| Crystal | Space group | Case | Functional | Remark | Result |
|---|---|---|---|---|---|
| silicon | - | Cu_Si defect, charge 0, spin 1/2, about Cs symmetry, nucleus: Cu with 4 Si at 2.28 to 2.37 Å, part of the defect, 2.37 Å from the atom with the most spin | DD-PBE0 on HSE06 geometries | not checked against measurements; not the lowest state that a search found; not HSE06's ground state; may be spin-contaminated; sensitive to the k-mesh; rough, as it's sensitive to the k-mesh | ⁶³Cu quadrupole coupling constant CQ 45.4 MHz |
| amorphous In-Ga-O with In:Ga = 1:1 | - | O atom (bonded to 1 In and 2 Ga; 3.80 Å from the defect) at interstitial H (charge -1; as H on metal; nearest metals Ga at 1.6 Å, Ga at 2.5 Å, Ga at 2.5 Å, In at 2.9 Å and Ga at 3.2 Å) | r²SCAN | such values missed their lab check; a learned potential made the glass; usually not the lowest form at this charge | ¹⁷O quadrupole coupling constant (C_Q) 5.29 MHz; electric field gradient asymmetry parameter 0.77 |
| Σ21 (541)[-111] symmetric tilt grain boundary in rock-salt TiN | - | - | PBEsol | not checked against measurements | work of separation, W_sep 2.74 J/m^2 |
| ordered Hf0.5Zr0.5O2 | #7 | Sc_Hf-H_i, polar orthorhombic phase, Hf and Zr in alternate (001) planes, charge 0, C1 symmetry, local vibrational mode: the 3rd highest of 3, a bend or wag of H across its bond to O | HSE06 at r2SCAN's lattice | may lie within the host's longitudinal optical band | ν_harm 812 cm⁻¹ |
| beta-silicon nitride | #176 | Y_Si defect, charge -2, spin 1/2, about Cs symmetry, nucleus: N with 2 Si at 1.62 to 1.65 Å and 1 Y at 2.11 Å, 2.11 Å from the atom with the most spin, mean of 2 alike | r2SCAN on HSE06 geometries | this charge is never the stable one; in a test radical the isotropic part was over 25% off the all-electron value | ¹⁴N Fermi contact hyperfine constant 11.6 MHz; dipolar hyperfine coupling T of ¹⁴N (A∥ = A_iso + 2T) 1.10 MHz |
| HfO2 (polar orthorhombic, Pca2_1) co-doped with Al on 12.5% and Ti on 6.25% of cation sites, with charge-compensating vacancies on 3.12% of the O sublattice | - | stress-free, one quasi-random Hf26Al4Ti2O62 cell | LDA | not checked against measurements | mean high-frequency relative permittivity 5.06 |
| EuGe2-type calcium disilicide | - | r2SCAN structure | PBEsol | - | a-axis ρ₀λ figure of merit in the constant-mean-free-path approximation 27.5 ×10⁻¹⁶ Ω m²; ρ₀λ product along c (constant mean free path approximation) 49.5 ×10⁻¹⁶ Ω m²; resistivity scaling figure of merit ρλ (constant-λ approximation, from orientation-averaged σ) 32.3 ×10⁻¹⁶ Ω m² |
| the gas-phase reaction CH3NH2 → CH2NH + H2 | - | - | CCSD(T)//PBE0-D3(BJ) | the same calculation in ωB97M-V missed its lab check on main-group barriers | Eyring activation enthalpy at 298 K (single step) 432.4 kJ/mol |
| OH-terminated α-cristobalite SiO2(101) (4.9 single silanols/nm²) | - | etch step (*O)3Si(OH) + HBr(g) → (*O)3SiBr + H2O(g) (HBr replacing OH), 1.63 nm² cell | transition-state theory on RPBE//r2SCAN+rVV10 | r2SCAN+rVV10 missed its lab check on barriers | log10 of the rate per vacant site in s⁻¹ for barrier crossing from the gas phase, 1 Torr and 25 °C -18.4; log10 of the rate per vacant site in s⁻¹ for barrier crossing from the gas phase, 1 Torr and 250 °C -9.5; log10 of the rate per vacant site in s⁻¹ for barrier crossing from the gas phase, 1 Torr and 600 °C -4.7 |
| 4H-silicon carbide | - | Ti_i defect, 4H polytype, charge 0, spin 1, about Cs symmetry, nucleus: Si with 4 C at 1.86 to 1.98 Å and 1 Ti at 2.45 Å, 2.45 Å from the atom with the most spin, mean of 2 alike | HSE06 | the ground state is unsure; the isotropic part lacks core polarization | ²⁹Si isotropic hyperfine coupling constant 13.6 MHz; anisotropic ²⁹Si hyperfine constant b (A∥ = a + 2b) 0.82 MHz |
| bare (110) face of NiAl | - | F atom (bonded to W, and to Al of the surface; F-W 2.07 Å, F-surface Al 1.86 Å; one of 2 alike) of intact adsorbed WF6, coverage 1.08 per nm² | r2SCAN ΔSCF on r2SCAN+rVV10 geometries | not checked against measurements; partly dissociated, with a bond stretched by over 18%; may be in another magnetic state; at best metastable, as a reacted form is lower | F 1s BE shift (after adding the work function of the surface without adsorbates, reference: F attached to W in WF6 vapor) -3.42 eV; F 1s binding-energy shift excluding final-state relaxation, relative to F bound to W in gaseous WF6 and aligned to the vacuum level by adding the adsorbate-free work function -0.79 eV; final-state relaxation contribution to the F 1s chemical shift from fluorine bonded to tungsten in the free WF6 molecule, vacuum-referenced by adding the adsorbate-free surface's work function -2.63 eV |
| first transition state in the aqueous cleavage of the Si-C bond of Si(OH)3-CH2SiH3 (a cluster model of SiC or SiCO) by two HF | - | 3 further explicit waters, etchant at 1 mol/L, its parts already together, associative path; at this point: Si-F forms | B3LYP-D4/C-PCM | - | r(Si–C_leaving) 1.856 angstrom; magnitude of the imaginary frequency ν‡ 139 cm⁻¹; forming Si–F bond distance 2.213 angstrom; angle between the forming bond and the leaving-group bond 85 degrees |
| HfO2 with an amorphous structure | - | one H2 molecule, at one cell's lowest site, centred 2.1 Å from the nearest atom of the undisturbed glass, closest contact H to O 1.97 Å | r2SCAN+rVV10 | not checked against measurements; a learned potential made the glass; for the intact gas, which may also react with the glass | binding energy of the dissolved species in the host (free gas as zero, negative if bound) 0.36 eV; zero-point energy correction to the solution energy 0.17 eV |
| the gas-phase dissociation MoF5(NH2) → MoF4(NH2) + F | - | - | CCSD(T)//ωB97X-D3(BJ) | not checked against measurements; some of this molecule's thresholds have a large triples correction | bond dissociation energy at 0 K 3.23 eV |
| monoclinic P21/c Hf0.5Zr0.5O2 co-doped with Ga (12.5%) and Ta (12.5%) on the cation sublattice | - | stress-free, one quasi-random Hf12Zr12Ga4Ta4O64 cell | PBEsol | not checked against measurements | mean high-frequency relative permittivity 5.21 |
| a shorted capacitor of polar (Pca21) Hf0.5Zr0.5O2 (001) on Ti-ended TiN(111) and under W(110) | - | 8 cation planes thick, ordered alloy, rock-salt TiN and bcc W strained to fit the film, abrupt single-domain model, polarization counted from cubic fluorite, at the bottom electrode | spin-polarized r2SCAN+rVV10 on geometries relaxed without spin | the same calculation in r2SCAN+rVV10 missed its lab check; includes any change in the interface's bonding | change in electron barrier height on polarisation reversal (pointing away from the electrode minus towards it) 0.69 eV |
| aluminum arsenide | - | Mo_Al defect, charge +1, 2 unpaired electrons | HSE06 | - | d(Mo–As) for the 4 closest As atoms 2.48 angstrom; longitudinal force constant ΦL(Mo–As) for the 4 As atoms nearest to Mo 8.4 eV/Å² |
| F⁻-induced scission of the Si-Cl bond of the halogen-etched Si model cluster SiH(SiH3)2-Cl in water | - | 3 further explicit waters, etchant at 1 mol/L, associative path | ωB97M-V/C-PCM//B3LYP-D4 | this method missed its lab check | reactant-complex free energy at 25 °C, referenced to the free reactants 37.3 kJ/mol; Gibbs free energy of the intermediate (adduct) relative to the separated reactants at 25 °C -41.7 kJ/mol; Gibbs free energy of the product complex relative to the separated reactants at 25 °C -43.7 kJ/mol |
| copper | #225 | pair of substitutional Mo and Cl atoms on the Cu sublattice, 108-site supercell | r²SCAN | not checked against measurements; only an order of magnitude, with no vibrational entropy | log₁₀ Keq for the pairing reaction X + Y ⇌ XY at 100 °C (dilute limit, concentrations normalized per host atom) 2.9; log₁₀ Keq for the pairing reaction X + Y ⇌ XY at 400 °C (dilute limit, concentrations normalized per host atom) 2.3 |
| reaction CH3C(CH2)C(CH3)CH3* → dmbd* + H* on Ru(0001) | - | dmbd: 2,3-dimethylbutadiene | rev-vdW-DF2 | this method missed its lab check | activation barrier relative to the adsorbed reactant 0.24 eV |
| IGZO | #10 | Mg_Zn-V_Zn, Ga and Zn ordered in rows, charge -1, spin 1/2, about C1 symmetry, nucleus: O with 1 Ga at 1.89 Å and 1 Zn at 1.99 Å, with the most spin | r2SCAN on HSE06 geometries | this charge is never the stable one; in a test radical the isotropic part was over 25% off the all-electron value | isotropic part of the ¹⁷O hyperfine tensor -90.6 MHz; anisotropic ¹⁷O hyperfine coupling constant b (A∥ = a + 2b) -113 MHz |
| surface-hydroxylated m-ZrO2(001) (7.5 OH_br/nm²) | - | surface O atom (bonded to 2 Zr, and to Mo of the adsorbate; 0.9 Å below the adsorbate-free surface's top heavy atom) beside the adsorbed product of the step O-H* + MoO2Cl2 → O-MoO2Cl* + HCl, coverage 0.93 per nm² | r2SCAN on r2SCAN+rVV10 geometries | the product may have lower forms | net Bader charge of the oxygen atom in the ground state -1.29 e; QTAIM charge of O in the presence of the core hole, including the hole's charge -0.81 e |
| SiGe cluster model GeH2(SiH3)-H undergoing Ge-H oxidation by H2O2 in water | - | 3 further explicit waters, etchant at 1 mol/L, one-step oxidation | B3LYP-D4/C-PCM | this method missed its lab check; B3LYP-D4 and ωB97M-V disagree, so the saddle may be misplaced; ωB97M-V's barriers for Ge and SiGe are far above those from measured etch rates | ΔG at 25 °C from the lower to the upper of the two points defining the ωB97M-V barrier 121.4 kJ/mol |
| silylation channel of the gas-phase Nb(CH3)3Cl2 + SiH4 reaction leading to Nb(SiH3)(CH3)3Cl + HCl | - | - | transition-state theory with Eckart tunneling on CCSD(T)//ωB97X-D3(BJ) | not checked against measurements; its basis overbinds saddles with such heavy atoms, so the barrier is probably too low | common logarithm of the high-pressure limiting rate coefficient in cm³ molecule⁻¹ s⁻¹ at 100 °C -37.7; common logarithm of the high-pressure limiting rate coefficient in cm³ molecule⁻¹ s⁻¹ at 200 °C -32.3; common logarithm of the high-pressure limiting rate coefficient in cm³ molecule⁻¹ s⁻¹ at 300 °C -28.8; common logarithm of the high-pressure limiting rate coefficient in cm³ molecule⁻¹ s⁻¹ at 400 °C -26.3 |
| 4H-SiC (space group P6₃mc) in which In replaces 2.08% of the Si atoms (1.0×10²¹ cm⁻³) | - | periodic array of neutral dopants, site beside 4 C (hexagonal), at the undoped r2SCAN lattice, site symmetry 3m, no spin-orbit coupling | LAK on r2SCAN geometries | not checked against measurements; another form is close in energy, and other methods may prefer it | doping-induced shift of the lowest level of the split valence band edge (minority spin) -0.330 eV; VBM spectral weight in the lowest of its split levels (minority spin) 24 %; doping-induced valence-band-edge shift ΔEv for the second-lowest split component (minority spin) 0.153 eV; spectral weight of the next-to-lowest minority-spin level formed by the splitting of the top of the valence band 72 % |
| Aurivillius-phase strontium bismuth tantalate | #36 | Sn_Bi defect | DD-RSH-CAM | this method missed its lab check | highest stable charge state 1 e; q_min (lowest stable charge state) -1 e |
| SiCl3F* → SiCl3* + F* step on the Si-terminated PtSi(011) slab (axes b < a < c) | - | - | RPBE//rev-vdW-DF2 | the reactant is unbound in this method, so this means little | activation barrier relative to the adsorbed reactant 1.10 eV |
| Li | Fm-3m | r2SCAN structure | r²SCAN | - | Sharvin conductance per unit area through the (001) plane 0.751 ×10¹⁵ S/m²; Sharvin conductance per unit area through the (110) plane 0.795 ×10¹⁵ S/m²; Sharvin conductance per unit area through the (111) plane 0.779 ×10¹⁵ S/m² |
| the gas-phase insertion SiH3N(CH3)2 + SiF2 → CH3N(CH3)SiH2SiHF2 | - | - | transition-state theory with Eckart tunneling on PW6B95-D3(BJ)//ωB97X-D3(BJ) | the same calculation in ωB97M-V missed its lab check on rates; may be far slower at low pressure | common logarithm of the high-pressure limiting rate coefficient in cm³ molecule⁻¹ s⁻¹ at 100 °C -23.2; common logarithm of the high-pressure limiting rate coefficient in cm³ molecule⁻¹ s⁻¹ at 200 °C -21.5; common logarithm of the high-pressure limiting rate coefficient in cm³ molecule⁻¹ s⁻¹ at 300 °C -20.3; common logarithm of the high-pressure limiting rate coefficient in cm³ molecule⁻¹ s⁻¹ at 400 °C -19.4 |
| L12 LuPt3 | Pm-3m | r2SCAN structure | LAK + Boltzmann transport with a constant relaxation time | the same calculation in r2SCAN missed its lab check on Hall coefficients for a constant mean free path | low-field ordinary Hall constant at 295 K (positive if hole-like) 2.41 ×10⁻¹⁰ m³/C |
| the gas-phase dissociative electron attachment e⁻ + SnEtCl3 → SnCl3⁻ + C2H5 | - | - | ωB97M-V//ωB97X-D3(BJ) | not checked against measurements | thermochemical onset at 0 K -1.32 eV |
| vapor-phase Si(SiH3)F splitting into neutral SiF and SiH3 fragments | - | - | PBE0-D3(BJ)//ωB97X-D3(BJ) | not checked against measurements | bond dissociation energy at 0 K 2.34 eV |